Simulation summary

Ge, Ru_{Ge}, at the measured lattice, charge -1, spin 1/2, about C3v symmetry, nucleus: Ge with 4 Ge at 2.44 to 2.45 Å, 6.1 Å from the atom with the most spin, mean of 3 alike by r²SCAN on HSE06 geometries (remark: sensitive to the k-mesh; rough, as it's sensitive to the k-mesh; the isotropic part lacks core polarization) -> a_iso(⁷³Ge) -24.1 MHz, ⁷³Ge axial hyperfine parameter b (defined by A∥ = a + 2b) -0.56 MHz